Calculations on orthorhombic Mo₂WO₉ [Cmmm, #65] with SevenNet-l3i5 (machine-learned potential) yield a shear modulus (Hill average) of 93.80 GPa, a Young's modulus (Hill average) of 232.5 GPa and a highest zone-centre vibration of the computed cell of 953.1 cm⁻¹.
In experiments on MgSiO3 (enstatite, orthorhombic pyroxene), the shear modulus is 75.7 GPa (298 K, isotropic average). In experiments on MgSiO3 (phase not stated), the Young's modulus is 90 GPa (ceramic). Calculations on monoclinic MgSiO₃ (magnesium metasilicate) [C2/m, #12] with DFT (PBEsol) yield a shear modulus (Hill average) of 69.48 GPa and a Young's modulus (Hill average) of 183.6 GPa.
Calculations on TiVMo2O8 [P-1] with CHGNet 0.3.0 (machine-learned potential) (remark: doubtful: it relaxed to a cell whose proportions differ from the given one's by over 8%) yield a shear modulus (Hill average) of 47.32 GPa, a Young's modulus (Hill average) of 129.9 GPa, a highest zone-centre vibration of the computed cell of 612.6 cm⁻¹, a Poisson's ratio (Hill average) of 0.372, a longitudinal speed of sound in a polycrystal of 6.765 km/s and a transverse speed of sound in a polycrystal of 3.049 km/s.
With DFT (PBEsol), we obtain for monoclinic Sc₃In₂GaN₆ [C2/m, #12] a shear modulus (Hill average) of 108.4 GPa, a Young's modulus (Hill average) of 275.7 GPa, a highest zone-centre vibration of the computed cell of 610.4 cm⁻¹, an energy of mixing from ScInN2 and ScGaN2 in the R-3m structure of 20.39 meV/atom, a Poisson's ratio (Hill average) of 0.272 and a longitudinal speed of sound in a polycrystal of 7.397 km/s.
With PET-MAD-S 1.6 (machine-learned potential), we obtain for HfTaTiVSi8 [Cm] a shear modulus (Hill average) of 92.77 GPa, a Young's modulus (Hill average) of 227.8 GPa, a highest zone-centre vibration of the computed cell of 479.0 cm⁻¹ and an energy of mixing from Hf2TiVSi8 and Ta2TiVSi8 in the Cm structure of 2.516 meV/atom.
Calculations on monoclinic Fe₃Pt₂Pd₃Ni₄ [P2/m, #10] with PET-OMat-S (machine-learned potential) yield a shear modulus (Hill average) of 79.23 GPa and a Young's modulus (Hill average) of 202.2 GPa.
With MACE-MPA-0 (machine-learned potential), we obtain for hexagonal Mg₂Co [P6₂22, #180] a shear modulus (Hill average) of 24.22 GPa, a Young's modulus (Hill average) of 64.58 GPa, an elastic constant C11 of 106.2 GPa, an elastic constant C12 of 51.20 GPa, an elastic constant C13 of 37.61 GPa and an elastic constant C33 of 116.0 GPa.
With PET-OMat-S+D3(BJ) (machine-learned potential), we obtain for rhombohedral Hf₅GeN₈ [R3̄m, #166] a shear modulus (Hill average) of 74.86 GPa, a Young's modulus (Hill average) of 200.8 GPa, a highest zone-centre vibration of the computed cell of 824.3 cm⁻¹, an energy of mixing from Ge3N4 and Hf3N4 in the Fd-3m structure of 106.6 meV/atom, a Poisson's ratio (Hill average) of 0.341 and a longitudinal speed of sound in a polycrystal of 5.545 km/s.
Calculations on monoclinic Sn₃PtSe₄S₄ [C2/m, #12] with PET-OMat-S (machine-learned potential) yield a shear modulus (Hill average) of 23.16 GPa, a Young's modulus (Hill average) of 57.18 GPa, a highest zone-centre vibration of the computed cell of 313.2 cm⁻¹, an energy of mixing from Sn3PtS8 and Sn3PtSe8 in the R-3m structure of 7.097 meV/atom, a Poisson's ratio (Hill average) of 0.235 and a longitudinal speed of sound in a polycrystal of 3.510 km/s.
Calculations on monoclinic MgSc₃In₃HfO₁₂ [C2, #5] with MACE-MPA-0+D3(BJ) (machine-learned potential) yield a shear modulus (Hill average) of 27.03 GPa, a Young's modulus (Hill average) of 74.69 GPa, a highest zone-centre vibration of the computed cell of 753.4 cm⁻¹, a Poisson's ratio (Hill average) of 0.382, a longitudinal speed of sound in a polycrystal of 5.315 km/s and a transverse speed of sound in a polycrystal of 2.326 km/s.
With PET-OMat-S+D3(BJ) (machine-learned potential), we obtain for trigonal ordered SnS₀.₈Se₁.₂ [P3̄m1, #164] a shear modulus (Hill average) of 17.02 GPa, a Young's modulus (Hill average) of 43.08 GPa, an elastic constant C11 of 106.2 GPa, an elastic constant C12 of 33.69 GPa, an elastic constant C13 of 16.72 GPa and an elastic constant C33 of 20.62 GPa.
With DFT (PBEsol), we obtain for monoclinic ordered SnPbPBr₀.₅Cl₀.₅ [P2/m, #10] (remark: doubtful) a shear modulus (Hill average) of 22.53 GPa, a Young's modulus (Hill average) of 58.26 GPa, a Poisson's ratio (Hill average) of 0.293, a longitudinal speed of sound in a polycrystal of 3.454 km/s, a transverse speed of sound in a polycrystal of 1.869 km/s and an elastic Debye temperature of 207.8 K.
Calculations on rhombohedral ordered AlAs₀.₂Sb₀.₈ [R3m, #160] with PET-OMat-S (machine-learned potential) yield a shear modulus (Hill average) of 29.22 GPa, a Young's modulus (Hill average) of 73.66 GPa, an elastic constant C11 of 94.52 GPa, an elastic constant C12 of 31.81 GPa, an elastic constant C13 of 26.02 GPa and an elastic constant C33 of 104.5 GPa.
With SevenNet-l3i5 (machine-learned potential), we obtain for rhombohedral ordered Ga₀.₅Al₀.₅ScO₃ [R3, #146] a shear modulus (Hill average) of 80.05 GPa, a Young's modulus (Hill average) of 208.6 GPa, an elastic constant C11 of 325.8 GPa, an elastic constant C12 of 159.9 GPa, an elastic constant C13 of 102.1 GPa and an elastic constant C33 of 242.7 GPa.
With PET-OMat-S (machine-learned potential), we obtain for Zr2Ti2VN5 [Immm] (remark: not the ground state) a shear modulus (Hill average) of 129.6 GPa, a Young's modulus (Hill average) of 329.8 GPa, a Poisson's ratio (Hill average) of 0.273, a longitudinal speed of sound in a polycrystal of 8.155 km/s, a transverse speed of sound in a polycrystal of 4.558 km/s and an elastic Debye temperature of 687.0 K.
With Stillinger-Weber (force field), we obtain for tetragonal ordered Zn₀.₅Cd₀.₂₅Hg₀.₂₅S [P4̄2m, #111] a shear modulus (Hill average) of 27.61 GPa, a Young's modulus (Hill average) of 73.85 GPa, a highest zone-centre vibration of the computed cell of 445.5 cm⁻¹, an energy of mixing from CdHg3S4 and Zn3CdS4 in the P-43m structure of 10.84 meV/atom, a Poisson's ratio (Hill average) of 0.337 and a longitudinal speed of sound in a polycrystal of 4.590 km/s.